the aqueous oxidation of the Si-Si bond of Si(OH)-Si at a corner of a ten-atom cage cut from silicon and capped with H, as on a (111) face (a cluster model of silicon) by peracetic acid with HF (3 further explicit waters, etchant at 1 mol/L, its parts already together, multistep oxidation) was studied in LC-ωPBE-D3(BJ)/SMD//B3LYP-D4 (remark: this method missed its lab check; the change with temperature is unreliable), where its common logarithm of the transition-state theory (TST) rate per bond per second with 1 molar pre-associated etchant at 80 °C equals -4.6.
Within PBE0-D3(BJ)//ωB97X-D3(BJ), the gas-phase dissociative electron attachment e⁻ + MgPhCl → MgCl⁻ + Ph (remark: not checked against measurements) is found to have a 0 K thermochemical threshold energy of 1.40 eV.